{"compound": "tetragonal As2CsIr2", "space_group": "I4/mmm, No. 139", "method": "r²SCAN", "formation energy per atom [eV atom⁻¹]": -0.57}
{"compound": "PmPaSe4", "space_group": "C2/m", "method": "r2SCAN+rVV10", "formation energy per atom [eV atom⁻¹]": -1.75}
{"compound": "monoclinic C4H4N6S2", "space_group": "C2/c, No. 15", "method": "r2SCAN+rVV10", "formation energy per atom [eV atom⁻¹]": 0.07}
{"compound": "MgCu4", "space_group": "I4/m", "method": "r²SCAN", "formation energy per atom [eV atom⁻¹]": -0.02}
{"compound": "triclinic Np6O18Tl", "space_group": "P1, No. 1", "method": "r2SCAN+U", "formation energy per atom [eV atom⁻¹]": -2.79}
{"compound": "Nb2BAs", "space_group": "P63/mmc", "method": "r²SCAN", "formation energy per atom [eV atom⁻¹]": -0.80}
{"compound": "Nb4V3Rh", "space_group": "P4/mmm", "method": "r²SCAN", "formation energy per atom [eV atom⁻¹]": -0.14}
{"compound": "tetragonal Cd3Cl10Rb4", "space_group": "I4/mmm, No. 139", "method": "r2SCAN+rVV10", "formation energy per atom [eV atom⁻¹]": -1.87}
{"compound": "cubic Br6Cl2FeNa6", "space_group": "Fm-3m, No. 225", "method": "r2SCAN+U+rVV10", "formation energy per atom [eV atom⁻¹]": -1.67}
{"compound": "monoclinic NaRb2Se4U", "space_group": "P2/m, No. 10", "method": "r2SCAN+rVV10", "formation energy per atom [eV atom⁻¹]": -1.45}
{"compound": "monoclinic C15H22O2", "space_group": "P2_1, No. 4", "method": "r2SCAN+rVV10", "formation energy per atom [eV atom⁻¹]": -0.20}
{"compound": "tetragonal B4Os4U", "space_group": "I4_1/acd, No. 142", "method": "r²SCAN", "formation energy per atom [eV atom⁻¹]": -0.33}
{"compound": "LiNi2Si", "space_group": "Fm-3m", "method": "r²SCAN", "formation energy per atom [eV atom⁻¹]": -0.48}
{"compound": "FeTiF6", "space_group": "C2", "method": "r2SCAN+U", "formation energy per atom [eV atom⁻¹]": -3.23}
{"compound": "tetragonal IrPdSn4", "space_group": "P4/mmm, No. 123", "method": "r²SCAN", "formation energy per atom [eV atom⁻¹]": -0.32}
{"compound": "Zr3IrPtAuZn3", "space_group": "P-6", "method": "r²SCAN", "formation energy per atom [eV atom⁻¹]": -0.76}
{"compound": "rhombohedral ordered Sc2Mg0.5Zn0.5Al", "space_group": "R-3m, No. 166", "method": "r²SCAN", "formation energy per atom [eV atom⁻¹]": -0.38}
{"compound": "Ba2SrMg2In2", "space_group": "R-3m", "method": "r²SCAN", "formation energy per atom [eV atom⁻¹]": -0.35}
{"compound": "rhombohedral Pu2Rh3Si", "space_group": "R-3m, No. 166", "method": "r²SCAN", "formation energy per atom [eV atom⁻¹]": -0.90}
{"compound": "Pt3Zn2Al", "space_group": "P-3m1", "method": "r²SCAN", "formation energy per atom [eV atom⁻¹]": -0.73}
{"compound": "LaBrCl", "space_group": "Cmcm", "method": "r2SCAN+rVV10", "formation energy per atom [eV atom⁻¹]": -2.28}
{"compound": "orthorhombic CoLa3Mg2", "space_group": "Cmmm, No. 65", "method": "r²SCAN", "formation energy per atom [eV atom⁻¹]": -0.01}
{"compound": "monoclinic IrRhZr2", "space_group": "Pm, No. 6", "method": "r²SCAN", "formation energy per atom [eV atom⁻¹]": -0.90}
{"compound": "monoclinic Hf2IrZn", "space_group": "P2_1/m, No. 11", "method": "r²SCAN", "formation energy per atom [eV atom⁻¹]": -0.69}